At the rev-vdW-DF2 with HSE06 band edges level, indium substituting for zirconium (In_Zr) in zirconium(IV) silicate in I41/amd, #141 (chemical potentials referenced to the elemental phases) (remark: not checked against measurements) shows a defect formation energy at mid-gap of 6.39 eV and a thermodynamically stable charge state at E_F = E_VBM + E_g/2 of -1 e.
At the rev-vdW-DF2 with HSE06 band edges level, a zinc interstitial defect (Zn_i) in alpha-germanium(II) selenide in Pnma, #62 (chemical potentials referenced to the elemental phases) (remark: a lower state may be missing; not checked against measurements) shows a defect formation energy at mid-gap of 0.98 eV and a thermodynamically stable charge state at E_F = E_VBM + E_g/2 of 0.00 e.